[r2SCAN on HSE06 geometries] α-quartz SiO2, V(O)-V(O) complex, charge -1, spin 1/2, about C2 symmetry, nucleus: O with 2 Si at 1.62 Å, 6.03 Å from the atom with the most spin, mean of 2 alike: ¹⁷O C_Q = -5.31 MHz, integrated spin magnetization in the atom's Voronoi volume = 0.002 electrons
[r2SCAN on HSE06 geometries] α-Al2O3 [R-3c], Fe on Al's site, charge -2, spin 3/2, about C3 symmetry, nucleus: O with 3 Al at 1.77 to 1.87 Å and 1 Fe at 2.02 Å, 2.02 Å from the atom with the most spin, mean of 3 alike: ¹⁷O C_Q = 2.03 MHz, integrated spin magnetization in the atom's Voronoi volume = 0.028 electrons
[r2SCAN on HSE06 geometries] baddeleyite-type HfO2, Nb(Hf), charge -1, spin 1, about C1 symmetry, nucleus: O with 2 Hf at 1.99 to 2.07 Å and 1 Nb at 2.13 Å, 2.13 Å from the atom with the most spin: ¹⁷O C_Q = -1.31 MHz, integrated spin magnetization in the atom's Voronoi volume = 0.074 electrons
[r2SCAN on HSE06 geometries] indium gallium zinc oxide InGaZnO4 [No. 10], F(i), Ga and Zn ordered in rows, charge 0, spin 1/2, about Cs symmetry, nucleus: O with 1 Ga at 1.90 Å and 2 Zn at 1.99 Å, 2.22 Å from the atom with the most spin: ¹⁷O C_Q = -4.92 MHz, integrated spin magnetization in the atom's Voronoi volume = 0.396 electrons
[r2SCAN on HSE06 geometries] rutile SnO2, N(O), charge 0, spin 1/2, about C2v symmetry, nucleus: O with 3 Sn at 2.04 to 2.08 Å, 2.66 Å from the atom with the most spin: ¹⁷O C_Q = 5.97 MHz, integrated spin magnetization in the atom's Voronoi volume = 0.001 electrons
[PBEsol on HSE06 geometries] ordered Hf0.5Zr0.5O2 [No. 7], Al(Zr), polar orthorhombic phase, Hf and Zr in alternate (001) planes, charge +1, spin 1, about C1 symmetry, nucleus: O with 1 Al at 1.93 Å, 2 Hf at 2.13 to 2.42 Å and 1 Zr at 2.32 Å, 2.7 Å from the atom with the most spin (remark: a lower, rearranged state exists; the sign means little, as η is near 1): ¹⁷O C_Q = -1.01 MHz
[r2SCAN on HSE06 geometries] baddeleyite (ZrO2), Fe(Zr), charge +2, spin 3, about C1 symmetry, nucleus: O with 1 Fe at 2.06 Å and 3 Zr at 2.12 to 2.24 Å, 2.06 Å from the atom with the most spin: ¹⁷O C_Q = -1.92 MHz, integrated spin magnetization in the atom's Voronoi volume = 0.127 electrons